Calculated properties

At the rev-vdW-DF2//r2SCAN+rVV10 level, the ligand transfer O* + SF4 → O-SF3* + F*, which hands F to a top Ti atom (originally bonded to 5 O) on bare anatase TiO₂(101) surface (1.55 nm² supercell) (remark: not checked against measurements) shows a product energy with respect to the separated reactants of -0.87 eV and a best-site reaction energy, ΔE_r, with the separated reactants as the zero of energy of -0.95 eV.
According to r2SCAN+rVV10//rev-vdW-DF2, W(C₂H₄)Br(ads) → W(C₂H₄)(ads) + Br(ads) on the W(110) surface (remark: this method puts whole depositions too far uphill) has a reaction energy relative to isolated adsorbed species, without coadsorbate interactions of 0.27 eV.